Calculated properties

According to DFT (r2SCAN), Fe3Ni13 (Amm2) has a μ<sub>0M</sub> of 1.23 T and an electron spin polarisation at ε<sub>F</sub> of -70 %.
At the DFT (r2SCAN) level, TiTaFeIr (F-43m, No. 216) shows a μ<sub>0M</sub> of 0.32 T and an electron spin polarisation at ε<sub>F</sub> of 60 %.
At the DFT (r2SCAN) level, Pb<sub>2</sub>GdAl<sub>3</sub>O<sub>8</sub> (Pn-3m, No. 224) shows a μ<sub>0M</sub> of 0.38 T.
At the DFT (r2SCAN) level, Hf<sub>5</sub>Cu<sub>3</sub> (P4/mmm, No. 123) shows a μ<sub>0M</sub> of 0.033 T and an electron spin polarisation at ε<sub>F</sub> of -4 %.
According to r2SCAN+U, Rb<sub>4</sub>Cu<sub>3</sub>HgF<sub>12</sub> (Im-3m, No. 229) has a μ<sub>0M</sub> of 0.039 T.
At the r2SCAN+rVV10 level, PaSn2Br8 (C2/m) shows a μ<sub>0M</sub> of 0.030 T.
According to DFT (r2SCAN), CaEu<sub>2</sub>UN<sub>4</sub> (I4/mmm, No. 139) has a μ<sub>0M</sub> of 1.30 T and an electron spin polarisation at ε<sub>F</sub> of 100 %.
At the DFT (r2SCAN) level, Sc<sub>5</sub>Te<sub>2</sub> (Cmcm, No. 63) shows a μ<sub>0M</sub> of 0.082 T and an electron spin polarisation at ε<sub>F</sub> of 5 %.
At the DFT (r2SCAN) level, Mn<sub>2</sub>Pd<sub>9</sub>Sn (P4/mmm, No. 123) shows a μ<sub>0M</sub> of 0.61 T and an electron spin polarisation at ε<sub>F</sub> of -28 %.
At the DFT (r2SCAN) level, K<sub>3</sub>ScCr<sub>2</sub>Se<sub>6</sub> (C2/m, No. 12) shows a μ<sub>0M</sub> of 0.24 T.
At the DFT (r2SCAN) level, TaFe<sub>4</sub>Sn (F-43m, No. 216) shows a μ<sub>0M</sub> of 1.25 T and an electron spin polarisation at ε<sub>F</sub> of 1 %.
According to r2SCAN+U+rVV10, Rb<sub>2</sub>MnI<sub>2</sub>Br<sub>4</sub> (I4/mmm, No. 139) has a μ<sub>0M</sub> of 0.12 T and an electron spin polarisation at ε<sub>F</sub> of 52 %.
At the r2SCAN+rVV10 level, uranium nitride chloride (UNCl) (C2/m, No. 12) shows a μ<sub>0M</sub> of 0.39 T and an electron spin polarisation at ε<sub>F</sub> of 100 %.
According to DFT (r2SCAN), NaNp<sub>2</sub>F<sub>9</sub> (Pnma, No. 62) has a μ<sub>0M</sub> of 0.42 T.
According to DFT (r2SCAN), HfMnRuAl (F-43m, No. 216) has a μ<sub>0M</sub> of 0.71 T and an electron spin polarisation at ε<sub>F</sub> of -3 %.
According to DFT (r2SCAN), Y<sub>4</sub>Sn<sub>2</sub>Sb (I-42d, No. 122) has a μ<sub>0M</sub> of 0.059 T and an electron spin polarisation at ε<sub>F</sub> of 92 %.
At the DFT (r2SCAN) level, V5Fe4P4 (I4/m) shows a μ<sub>0M</sub> of 0.87 T and an electron spin polarisation at ε<sub>F</sub> of -50 %.
At the r2SCAN+rVV10 level, AgMnIn2Te4 (Fmm2) shows a μ<sub>0M</sub> of 0.20 T and an electron spin polarisation at ε<sub>F</sub> of -22 %.
According to r2SCAN+rVV10, La<sub>2</sub>Sc<sub>2</sub>CBi<sub>2</sub> (I4/mmm, No. 139) has a μ<sub>0M</sub> of 0.076 T and an electron spin polarisation at ε<sub>F</sub> of 5 %.
At the DFT (r2SCAN) level, MgNi<sub>14</sub>Cu (Amm2, No. 38) shows a μ<sub>0M</sub> of 0.60 T and an electron spin polarisation at ε<sub>F</sub> of -69 %.
According to DFT (r2SCAN), Sc<sub>3</sub>AgO (Cmcm, No. 63) has a μ<sub>0M</sub> of 0.044 T and an electron spin polarisation at ε<sub>F</sub> of -11 %.
According to r2SCAN+U+rVV10, Rb<sub>2</sub>CuMnI<sub>6</sub> (Cm, No. 8) has a μ<sub>0M</sub> of 0.12 T and an electron spin polarisation at ε<sub>F</sub> of 100 %.
According to DFT (r2SCAN), Sr2In (Cmcm) has a μ<sub>0M</sub> of 0.021 T and an electron spin polarisation at ε<sub>F</sub> of 17 %.
According to DFT (r2SCAN), Y<sub>5</sub>NiSe<sub>4</sub> (I4/m, No. 87) has a μ<sub>0M</sub> of 0.042 T and an electron spin polarisation at ε<sub>F</sub> of -53 %.
According to DFT (r2SCAN), Sc6InSn (P4/mmm) has a μ<sub>0M</sub> of 0.29 T and an electron spin polarisation at ε<sub>F</sub> of 65 %.
According to DFT (r2SCAN), HfFe<sub>4</sub>Ag (F-43m, No. 216) has a μ<sub>0M</sub> of 1.25 T and an electron spin polarisation at ε<sub>F</sub> of 9 %.
At the r2SCAN+rVV10 level, C12H24B2F8GdNa5O21 (R32) shows a μ<sub>0M</sub> of 0.12 T.
According to DFT (r2SCAN), Y<sub>5</sub>Ir<sub>2</sub>Pd (I4/mcm, No. 140) has a μ<sub>0M</sub> of 0.020 T and an electron spin polarisation at ε<sub>F</sub> of -6 %.
According to DFT (r2SCAN), Cr<sub>3</sub>SnS<sub>8</sub> (R-3m, No. 166) has a μ<sub>0M</sub> of 0.31 T and an electron spin polarisation at ε<sub>F</sub> of 71 %.
According to DFT (r2SCAN), α-Ce2S3 (Pnma) has a μ<sub>0M</sub> of 0.19 T and an electron spin polarisation at ε<sub>F</sub> of 89 %.
According to DFT (r2SCAN), TiNi4As2 (P42/mnm) has a μ<sub>0M</sub> of 0.11 T and an electron spin polarisation at ε<sub>F</sub> of 5 %.
According to r2SCAN+U, strontium hexaferrite (SrFe<sub>12</sub>O<sub>19</sub>) (P6<sub>3</sub>/mmc, No. 194) has a μ<sub>0M</sub> of 0.67 T. Measurements on SrFe12O19 (P63/mmc) find a saturation magnetisation of 0.467 T (magnetoplumbite, single crystal).